Calculated properties

Within LAK on r²SCAN geometries, a Zn atom (with a share of the trapped electrons; neighbours O at 1.92 and 1.94 Å; nearest metal In at 2.69 Å; 1.75 Å from the defect) at an O vacancy (charge 0; the missing O was bonded to 1 In and 3 Zn; nearest metals Zn at 1.7 Å, In at 2.4 Å, Zn at 2.4 Å, Zn at 2.7 Å and Zn at 3.0 Å) in amorphous ternary oxide containing indium and zinc in a mole ratio of 1 to 2 (remark: such values missed their lab check; a learned potential made the glass) is found to have a ⁶⁷Zn NMR quadrupolar coupling parameter C_Q of 44.7 MHz and an EFG asymmetry parameter η of 0.12.